Computed values

KGdSe2 (R-3m) by HSE06 hybrid DFT => total magnetic moment per atom 1.8 μ_B/atom
ordered SrAgBiSe1.5S1.5 (P-1), 2/2 superlattice by SevenNet-0+D3(BJ) (machine-learned potential) => volume per atom 25 Å3/atom